Simulation summary

## trigonal NaPbTe (P-3m1, #164)
HSE06 with spin-orbit coupling results
E_g,dir − E_g (HSE06+SOC): 0.30 eV
HSE06 energy gap without minus with spin-orbit interaction: -0.53 eV
band gap calculated using HSE06 without spin–orbit coupling: 0.00 eV

## tetragonal ZnAu2SiS4 (I-4, #82)
HSE06 with spin-orbit coupling results
E_g,dir − E_g (HSE06+SOC): 0.05 eV
HSE06 energy gap without minus with spin-orbit interaction: 0.11 eV

## Ba2Sb2Te3 (R-3m)
HSE06 with spin-orbit coupling results
E_g,dir − E_g (HSE06+SOC): 0.00 eV
HSE06 energy gap without minus with spin-orbit interaction: -0.55 eV
band gap calculated using HSE06 without spin–orbit coupling: 0.00 eV

## tetragonal YBiOS2 (P4/nmm, #129)
HSE06 with spin-orbit coupling results
E_g,dir − E_g (HSE06+SOC): 0.00 eV
HSE06 energy gap without minus with spin-orbit interaction: 0.61 eV

## orthorhombic Si2BAs (Pna21, #33)
HSE06 with spin-orbit coupling results
E_g,dir − E_g (HSE06+SOC): 0.00 eV
HSE06 energy gap without minus with spin-orbit interaction: 0.02 eV

## PbSnPo2 (R-3m)
HSE06 with spin-orbit coupling results
E_g,dir − E_g (HSE06+SOC): 0.13 eV
HSE06 energy gap without minus with spin-orbit interaction: 0.12 eV
band gap calculated using HSE06 without spin–orbit coupling: 0.18 eV

## orthorhombic BaTa2Se4 (Pmm2, #25)
HSE06 with spin-orbit coupling results
E_g,dir − E_g (HSE06+SOC): 0.07 eV
HSE06 energy gap without minus with spin-orbit interaction: 0.17 eV

## Ba2Ag2PbBi2Te4 (P-3m1)
HSE06 with spin-orbit coupling results
E_g,dir − E_g (HSE06+SOC): 0.11 eV
HSE06 energy gap without minus with spin-orbit interaction: -0.42 eV

## rhombohedral Ba5Pb2Te4 (R-3m, #166)
HSE06 with spin-orbit coupling results
E_g,dir − E_g (HSE06+SOC): 0.06 eV
HSE06 energy gap without minus with spin-orbit interaction: -0.30 eV
band gap calculated using HSE06 without spin–orbit coupling: 0.00 eV

## CuAlSnGeAs4 (I-4)
HSE06 with spin-orbit coupling results
E_g,dir − E_g (HSE06+SOC): 0.00 eV
HSE06 energy gap without minus with spin-orbit interaction: 0.09 eV